DFT results

r2SCAN gives the Cu3Sn(110) surface [Pm-3m] (top layer a half layer of Cu, then CuSn) a work function of 4.40 eV.
r²SCAN with HSE06 band edges gives aluminum on the titanium site (Al_Ti) in LiNbO3-type ZnTiO3 (at the allowed chemical potentials that minimize its formation energy) (remark: further charges may be stable) a formation energy (charge +1, Fermi level at VBM) of 1.56 eV, a formation energy (charge 0, Fermi level at VBM) of 2.02 eV and a formation energy (charge -1, Fermi level at VBM) of 2.65 eV.
r2SCAN predicts that the Ta3W(001) surface [Cmcm] (top layer Ta3W, then Ta3W) has a work function of 4.82 eV.
r2SCAN gives the (001) surface of LaZn2Al [Cmcm] (ending in Zn over LaAl) a scalar surface stress ½ Tr f (positive if tensile) of 0.9 N/m.
r²SCAN+rVV10 gives FeS [P4/nmm] a bulk interlayer spacing of 5.02 Å and a d_min (interlayer, atom to atom) of 3.65 Å.
r2SCAN predicts that the (010) surface of LaPt [Cmcm] (ending in Pt over La) has a surface energy of 0.87 J m⁻².
DD-RSH-CAM predicts that a vacant nitrogen site (Va_N) in Al2(CN2)3 [R-3c] (remark: further charges may be stable) has a (+/0) level relative to the valence band maximum of 4.94 eV and a (+/0) level's depth below the conduction band minimum of 0.62 eV.
r²SCAN+rVV10 with HSE06 band edges gives an antimony-on-zinc antisite defect (Sb_Zn) in CaZn2Sb2 [P-3m1] (remark: further charges may be stable) a (+/−) level relative to the valence band maximum of 0.26 eV and a (+/−) level's depth below the conduction band minimum of 0.24 eV.
r²SCAN with HSE06 band edges gives a vacant silver site (Va_Ag) in alpha-AgI3O8 (2a position, fractional coordinates 0, 0, 0, equilibrated with the crystal's decomposition phases) (remark: further charges may be stable) a defect formation energy at mid-gap of -0.08 eV.
r²SCAN+U+rVV10 predicts that the RbVBr3(10-10) surface [P63cm] (top layer a half layer of Br, then RbVBr) has an E − E_VBM of occupied surface states of 0.45 eV and a scalar surface stress ½ Tr f (positive if tensile) of -0.1 N/m.
r²SCAN+rVV10 with HSE06 band edges predicts that an aluminum interstitial (Al_i) in Cs3Al2Sb3 [P21/m] has an unpaired-electron count n_unp at a net charge of +2 of 1, an unpaired-electron count n_unp at a net charge of +1 of 0.00 and an unpaired-electron count n_unp at a net charge of 0 of 1.
r²SCAN+rVV10 predicts that Ba6RhAu [C2/m] has a Fermi-level DOS including spin-orbit effects of 0.71 per eV per atom.
r²SCAN with HSE06 band edges predicts that an aluminum interstitial defect (Al_i) in zincblende Ge0.5Si0.5 [F-43m] (at the allowed chemical potentials that minimize its formation energy) has a defect formation energy at mid-gap of 3.02 eV.
HSE06 predicts that the (103) surface of Cu2MgSiSe4 [I-42m] (ending in Cu over Se, from the bulk band edges) has an ionization potential of 5.78 eV.
r²SCAN with HSE06 band edges predicts that Zr on La's site in LaCuHf2N4 [Cmcm] (in equilibrium with the phases into which the crystal would decompose) (remark: further charges may be stable) has a formation energy (charge +1, Fermi level at VBM) of 1.07 eV and a formation energy (charge 0, Fermi level at VBM) of 2.08 eV.
r2SCAN gives the WAlB(100) surface [Cmcm] (top layer WAlB, then WAlB) a scalar surface stress ½ Tr f (positive if tensile) of 3.0 N/m.
DD-RSH-CAM gives a bismuth-on-selenium antisite defect (Bi_Se) in LaBi3Se6 [P21/m] (2e Wyckoff site, (x, y, z) = (0.57, 0.25, 0.4)) a (+/0) level relative to the valence band maximum of 0.18 eV, a (+/0) level's depth below the conduction band minimum of 1.41 eV, a (0/−) level relative to the valence band maximum of 0.42 eV and a (0/−) level's depth below the conduction band minimum of 1.17 eV.
r²SCAN with HSE06 band edges predicts that aluminum on the silicon site (Al_Si) in orthorhombic Ba2SiO4 [Pnma] (remark: further charges may be stable) has a ZPL energy for electron capture by the 0 charge state of 5.31 eV, a lattice relaxation energy for electron capture by the 0 charge state of 0.90 eV, a mean energy of the phonons coupled to electron capture by a center of charge 0 of 45 meV, a Huang–Rhys factor (lower bound) for electron capture in the 0 charge state of 19.9, a classical ΔE_b for nonradiative electron capture at charge 0 of 5.41 eV and a luminescence peak if a centre of charge 0 captures an electron radiatively of 4.41 eV.
r²SCAN with HSE06 band edges gives fluorine on the sulfur site (F_S) in HgBeS2 [I-42d] (at the allowed chemical potentials that minimize its formation energy) a defect formation energy at mid-gap of 1.26 eV.
r2SCAN predicts that a statistically disordered mixed crystal of ZnSeS (S content 10.9%) [F-43m] has an atomic volume of 22.4 Å3/atom.
r2SCAN gives the LiInNb3Cl9(01-1) surface [P-1] (top layer Cl, then Cl, Cl and Li) a scalar surface stress ½ Tr f (positive if tensile) of 0.1 N/m.
r²SCAN+rVV10 gives the SnO(001) surface [Cmce] (top layer Sn, then O, from the bulk band edges) an E_vac − E_CBM of 3.52 eV. In the lab, SnO (P4/nmm) shows an electron affinity of 3.8 eV (printed film about 4 nm thick, UPS).
r2SCAN predicts that the rutile-type CrO2(301) surface (top layer O, then Cr) has an on-site magnetic moment μ of the outermost Cr atoms of 0.57 Bohr magnetons.
r2SCAN predicts that the V5SiB2(101) surface [I4/mcm] (top layer B, then V and V) has a work function of 4.38 eV.
r2SCAN gives the Bi2FeSbO8(110) surface [Cmmm] (top layer a half layer of Bi, then 2 O) a work function of 4.82 eV.
r2SCAN predicts that the interchange of one Mo atom and one Ti atom in Ti8Mo2Ir [C2/m] (charge: 0) has a formation energy of a close antisite pair of -0.07 eV.
r²SCAN+rVV10 with HSE06 band edges gives N on S's site in CsLiHgS2 [Cmme] a zero-phonon line energy E_ZPL for capture of a hole by the defect with charge -1 of 2.05 eV, a Franck–Condon relaxation energy on hole trapping by the -1 charge state of 0.64 eV, an average phonon energy for hole capture in charge state -1 of 34 meV, a classical barrier for nonradiative hole capture in charge state -1 of 0.79 eV, a free-to-bound emission peak (radiative hole capture, initial q = -1) of 1.42 eV and an emission FWHM at 300 K for hole capture in charge state -1 of 0.46 eV.
r²SCAN+rVV10 predicts that the C30H28Co2N6O10(100) surface [P-1] (top layer H (out of CH2), then HO (out of C2H3O), O, H (out of CoHO), CoO (out of CoHO), CH, H, CHNO, CN, CH, C2H2 (out of C2H3O), C, C, CHNO, CH2, CH (out of CH2) and 2 C, from the bulk band edges) has an ionization potential of 4.71 eV.
r2SCAN predicts that the TiNb5Ir2(110) surface [P-4m2] (top layer 2 Nb, then 2 Ir) has a work function of 3.77 eV.
r²SCAN+rVV10 predicts that a neutral Te vacancy in AgZn2InTe4 [I-42m] (Te-rich) has a formation energy before geometry optimization of 3.76 eV and a total magnetic moment change ΔM of 0.0 Bohr magnetons.
r2SCAN gives NiCr2S4 [C2/m] a calculated E_gap of 0.44 eV.
r²SCAN with HSE06 band edges gives a magnesium-on-strontium antisite defect (Mg_Sr) in SrMg3SiN4 [I41/a] (at the allowed chemical potentials that minimize its formation energy) a defect formation energy at mid-gap of 1.27 eV.